Simulation summary

Zn2AuPtMg2Sc2 (P-4m2)
functional: DFT (r2SCAN)
reflectance (450 nm): 34 %
reflectance (550 nm): 44 %
reflectance (633 nm): 59 %
reflectance (650 nm): 63 %

InNiCoMn (F-43m)
functional: DFT (r2SCAN)
reflectance (450 nm): 41 %
reflectance (550 nm): 58 %
reflectance (633 nm): 58 %
reflectance (650 nm): 59 %

ScNiCu2 (I-4m2)
functional: DFT (r2SCAN)
reflectance (450 nm): 54 %
reflectance (550 nm): 54 %
reflectance (633 nm): 56 %
reflectance (650 nm): 56 %

Ta3VIr4 (P2/m)
functional: DFT (r2SCAN)
reflectance (450 nm): 57 %
reflectance (550 nm): 52 %
reflectance (633 nm): 49 %
reflectance (650 nm): 48 %